| crystal | symmetry | system | method | remark | result |
|---|---|---|---|---|---|
| RuSi | Pm-3m | interstitial S, most stable site, S next to 2 Si and 4 Ru, S taken from H2S with release of H2 | r²SCAN+rVV10 on rescaled r²SCAN geometries | not checked against measurements; the small cell strains the interstitial, raising its energy | solution energy (without zero-point energy) 6.83 eV; solution energy (with zero-point energy from r2SCAN) 6.77 eV |
| Ti | P63/mmc | W on Ti's site | RPBE on r²SCAN geometries | not checked against measurements | solution energy (against bulk W) 0.75 eV |
| RuAl | Pm-3m | point defect Sn_Ru | PBEsol on r²SCAN geometries | not checked against measurements; may not be converged with the cell's size | solution energy (against bulk Sn and bulk Ru) 1.15 eV |
| NiAl | Pm-3m | bound P–vacancy pair, with the vacancy on the Al site,, 8 Ni and 6 Al around P, counting Al vacancy formation relative to pure Al, P supplied by PH3 with loss of H2 | r²SCAN | not checked against measurements | solution energy (without zero-point energy) 1.20 eV; solution energy (with zero-point energy) 1.00 eV |
| normal-density amorphous SiO2 generated by bond switching | - | one He atom, min.-energy site, 1 cell, d(center–nearest atom) = 3.21 Å in pristine glass, min. contact d(He···O) = 3.21 Å | rev-vdW-DF2 on r²SCAN+rVV10 geometries | not checked against measurements; the glass is a bond-switching model | solution energy (from the free gas, negative if bound) -0.05 eV |
| PtAl2 | Fm-3m | interstitial Cl, most stable site, Cl next to 3 Pt and 4 Al, host Al displaced off the lattice sites, Cl taken from HCl with release of H2 | r²SCAN | not checked against measurements; a lower, broken-up form of the interstitial isn't counted | solution energy (without zero-point energy) 3.34 eV; solution energy (with zero-point energy) 3.32 eV |
| an extra Ru atom in hydrogenated amorphous silicon carbonitride (SiCN:H) with 39% H | - | charge +3, Fermi level at mid-gap, mean over cells' lowest sites | r²SCAN+rVV10 on r²SCAN geometries | not checked against measurements; the glass is a bond-switching model; charge or spin leaves the guest in some cells; an electronic state is unsure; the glass settled further in some cells | solution energy (against bulk Ru) 7.76 eV; solution energy (against a free Ru atom) 1.08 eV |
| amorphous organosilicate dielectric (SiCOH) averaging 0.67 methyl groups per silicon atom (simulated as Si27C18O45H54) | - | one CO molecule, min.-energy site, 1 cell, d(center–nearest atom) = 2.77 Å in pristine glass, min. contact d(C···H) = 2.60 Å | PBE0-D3(BJ) on r²SCAN+rVV10 geometries | not checked against measurements; the glass is a bond-switching model | solution energy (from the free gas, negative if bound) -0.25 eV |
| CuAl2 | I4/mcm | bound O–vacancy pair, with the vacancy on the Cu site,, O coordinated by 4 Al, vacancy formation energy included, O from H2O releasing H2, removed Cu referenced to elemental Cu | PBEsol on rescaled r²SCAN geometries | not checked against measurements | solution energy (without zero-point energy) -0.06 eV; solution energy (with zero-point energy from r2SCAN) -0.29 eV |
| single Mo interstitial in amorphous SiOₓ, x = 1.5 | - | total cell charge 0, mean over cells of the lowest-energy site | r²SCAN+rVV10 on r²SCAN geometries | not checked against measurements; the glass is a bond-switching model | solution energy (against bulk Mo) 2.95 eV; solution energy (against a free Mo atom) -3.03 eV |
| borophosphosilicate glass (BPSG) with 3 B and 2 P atoms per 14 Si atoms (Si28B6P4O75 cell) | - | one N2 molecule, min.-energy site, 1 cell, d(center–nearest atom) = 3.13 Å in pristine glass, min. contact d(N···O) = 2.96 Å | PBE0-D3(BJ) on r²SCAN+rVV10 geometries | not checked against measurements; the glass is a bond-switching model | solution energy (from the free gas, negative if bound) -0.27 eV |
| OSG (SiCOH) with one methyl group per Si atom (modeled as Si22C22O33H66) | - | one Ne atom, min.-energy site, 1 cell, d(center–nearest atom) = 2.54 Å in pristine glass, min. contact d(Ne···H) = 2.61 Å | r²SCAN on r²SCAN+rVV10 geometries | not checked against measurements; the glass is a bond-switching model | solution energy (from the free gas, negative if bound) -0.04 eV |